(010)-oriented Co₂Pt₆Ni surface [Fmmm], 16.8-Å-thick slab by PBEsol → magnetization M 0.78 μB/atom
NbIr [P4/mmm], Al substituting for Nb, 6.25% Al by r²SCAN+SOC → electronic density of states near the Fermi level (within about 0.4 eV) 0.784 states/eV per atom
La2Zr3Zn2 [R3m] by MACE-MPA-0 (machine-learned potential) → formation enthalpy -0.08 eV/atom
ordered In₀.₈Ga₀.₂As₀.₆Sb₀.₄ [R3m], P on the As site (P_As) (site 3 of 3), 1 out of 12 by LDA → calculated E_gap (HOMO-LUMO) 0.000 eV
Ru3Ga2Al [Cmmm], (010) surface, 19.0 Å film by BLYP → electronic density of states near the Fermi level (within about 0.2 eV) 0.950 states/eV per atom
alpha-cristobalite GeO₂ [P4₁2₁2], neutral H at an interstitial site (Hᵢ), O-rich environment, 24 atoms per supercell by LDA (remark: doubtful: it includes the strain energy of another functional's geometry) → formation enthalpy 1.08 eV
MgAg₂SnSe₄ [I4̄], Ga on the Sn site (Ga_Sn), 1 out of 4 by MACE-MPA-0 (machine-learned potential) → substitution energy E_sub -0.31 eV
PbPdF₄ [I4/mcm], Fe on the Pd site (Fe_Pd), 1 out of 4 by PBEsol+U → total spin magnetic moment of the cell 4 μB, largest local spin magnetic moment μ_spin 3.796 μB